DFT (PBEsol) run on hydroxylated (1̄11)-oriented monoclinic ZrO₂ surface with 4.5 × 10¹⁴ bridging OH/cm², band of the bend of OH bonded to Hf and Zr (the higher in wavenumber of 2 such; one mode per cell) at the reacting site after the step O-H* + HfCl4 → O-HfCl3* + HCl, 1.3 nm² cell (remark: not checked against measurements; the product may have lower forms) finished: IR band intensity per simulation cell (electric field along the surface normal) = 26 km/mol
r2SCAN+rVV10 run on hydroxylated α-cristobalite SiO₂(101) (single silanols, 4.9 OH/nm²), band of the symmetric C-H stretch of CH2 bonded to C and Mo (one mode per cell) at the reacting site after the step O-MoCl4* + AlEt3 → O-MoEtCl3* + AlEt2Cl (earlier: MoCl5 binds at O-H and loses Cl as HCl), 1.6 nm² cell (remark: not checked against measurements; the product may have lower forms) finished: IR band intensity per simulation cell (electric field along the surface normal) = 2.2 km/mol
r2SCAN+rVV10 run on amorphous InGaZnO₄ surface carrying 6.9 × 10¹⁴ OH/cm², band of the bend of OH bonded to Ga and In (the highest in wavenumber of 4 such; one mode per cell) at the reacting site before the step O-H* + MoO2Cl2 → O-MoO2Cl* + HCl, 1.2 nm² cell (remark: not checked against measurements; one small patch, and a learned potential made the glass) finished: IR band intensity per simulation cell (electric field along the surface normal) = 8.3 km/mol
r2SCAN+rVV10 run on bare Co(0001) surface, band of the symmetric Co-O stretch of O bonded to three Co and Mo (mixed with the Mo-O stretch of O bonded to three Co and Mo; one mode per cell) at the reacting site after the step MoOCl4 → MoOCl3* + Cl*, 0.8 nm² cell (remark: not checked against measurements; the product may have lower forms) finished: IR band intensity per simulation cell (electric field along the surface normal) = 0.7 km/mol
DFT (PBEsol) run on β-Si₃N₄(0001) surface terminated with 6.0 NH₂ and 6.0 NH per nm², band of the wag of NH2 bonded to Hf and Si (one mode per cell) at the reacting site before the step N-Hf(NH2)(NEtMe)2* + NH3 → N-Hf(NH2)2(NEtMe)* + HNEtMe (earlier: Hf(NEtMe)4 binds at N-H and loses NEtMe as HNEtMe, then NH3 replaces the grafted group's NEtMe with NH2, releasing HNEtMe), 1.5 nm² cell (remark: not checked against measurements) finished: IR band intensity per simulation cell (electric field along the surface normal) = 33 km/mol
rev-vdW-DF2 run on Si(100)-(2×1), with one OH and one H on each dimer, and every OH on the same side of the row, band of the Si-O stretch of O bonded to Hf and Si (mixed with the symmetric Hf-O stretch of O bonded to Hf and Si; the higher in wavenumber of 2 such; one mode per cell) at the reacting site after the step O-H* + O-HfCl3* → (O)2HfCl2* + HCl (earlier: HfCl4 binds at O-H and loses Cl as HCl), 1.2 nm² cell (remark: not checked against measurements; the product may have lower forms) finished: IR band intensity per simulation cell (electric field along the surface normal) = 280 km/mol
rev-vdW-DF2 run on bare W(110) surface, band of the skeletal bend at N bonded to two C and two W (mixed with the rock of CH3 bonded to N; the highest in wavenumber of 3 such; one mode per cell) at the reacting site after the step SiMe3(NMe2) → SiMe3* + NMe2*, 1.1 nm² cell (remark: not checked against measurements; the product may have lower forms) finished: IR band intensity per simulation cell (electric field along the surface normal) = 0.0 km/mol
rev-vdW-DF2 run on Ru(0001), with a quarter layer of O in hcp hollows (2×2), band of the antisymmetric Ru-O stretch of O bonded to three Ru and Ti (one mode per cell) at the reacting site after the step TiCl4 → TiCl3* + Cl*, 1.0 nm² cell (remark: not checked against measurements; the product may have lower forms) finished: IR band intensity per simulation cell (electric field along the surface normal) = 0.2 km/mol
r2SCAN+rVV10 run on amorphous HfO₂ surface carrying 6.7 × 10¹⁴ OH/cm², band of the Hf-O stretch of OH bonded to Hf and Mo (mixed with the skeletal bend at Mo bonded to Cl and four O; Hf-O stretch of O bonded to Hf and Mo; one mode per cell) at the reacting site after the step O-H* + MoO2Cl2 → O-MoO2Cl* + HCl, 1.2 nm² cell (remark: not checked against measurements; one small patch, and a learned potential made the glass; the product may have lower forms; less sure, as it couples to atoms that were held) finished: IR band intensity per simulation cell (electric field along the surface normal) = 0.6 km/mol
r2SCAN+rVV10 run on bare anatase TiO₂(101) surface, band of the Mo-O stretch of O bonded to Mo and two Ti (one mode per cell) at the reacting site after the step MoO2Cl2 → MoO2Cl* + Cl*, 1.2 nm² cell (remark: not checked against measurements; the product may have lower forms) finished: IR band intensity per simulation cell (electric field along the surface normal) = 62 km/mol
DFT (PBEsol) run on clean (100) face of germanium with p(2×2)-ordered buckled dimers, band of the symmetric C-H stretch of CH3 bonded to N (one mode per cell) at the reacting site after the step SiMe3(NMe2) → SiMe3* + NMe2*, 1.3 nm² cell (remark: not checked against measurements; the product may have lower forms; rough, from few k-points) finished: IR band intensity per simulation cell (sum over both field directions parallel to the surface) = 120 km/mol
r2SCAN+rVV10 run on hydroxylated α-Al₂O₃(11̄02) surface with 4.1 terminal and 4.1 bridging OH groups per nm², band of the symmetric Si-C stretch of CH3 bonded to Si (one mode per cell) at the reacting site after the step O-H* + SiMe3(NMe2) → O-SiMe3* + HNMe2, 1.2 nm² cell (remark: not checked against measurements; the product may have lower forms) finished: IR band intensity per simulation cell (electric field along the surface normal) = 1.6 km/mol